{"compound": "TaInSe2", "space_group": "P3m1", "system": "neutral Ta-on-Se antisite defect, supercell size: 36 atoms, reference: pure elements", "method": "PET-OMAD-S (machine-learned potential)", "formation energy E_f [eV]": 4.3}
{"compound": "C11b WSi2", "system": "neutral W monovacancy, W-rich case, periodic cell with 27 atoms", "method": "DFT (PBEsol)", "formation energy E_f [eV]": 3.4}